Computed values

the La₂Mo₂C₃ (311̄) surface (space group C2/m) was studied in RPA, on RPBE's structures, where its adsorption energy of CO in the RPA equals -1.85 eV.

CdZn₂S₃ (space group Cc) was studied in r2SCAN+rVV10, where its bulk modulus equals 74 GPa.